First-principles data

compound & method & valence band discontinuity ΔE$_v$ (positive if higher in PbTe) [eV] & conduction band discontinuity ΔE$_c$ (positive if higher in PbTe) [eV] \\
\hline
Fm-3m PbTe(100) on Fm-3m Rb2SnCl6(100) & r2SCAN+rVV10 with HSE06 band edges & 2.34 & -1.05 \\